Crystal & System & Functional & h_H above the clean-surface top atomic plane [Å] & off-center displacement of H [Å] & Distance between H and the closest Si atom [Å] & Distance between H and the closest Co atom [Å] & Bader effective charge of H [e] & max. host atom displacement [Å] \\
\hline
single H_Si defect 6.1 Å beneath the Si-terminated CoSi₂(111) surface & H sits at the side of the vacancy, whose formation is included & rev-vdW-DF2 & -5.52 & 1.08 & 1.72 & 1.75 & -0.36 & 0.24 \\